Computed values

- TaNbP2 [Pc, monoclinic], biaxially strained by +1% in the (001) plane: DFT (PBEsol) mean atomic volume 15.7 A^3/atom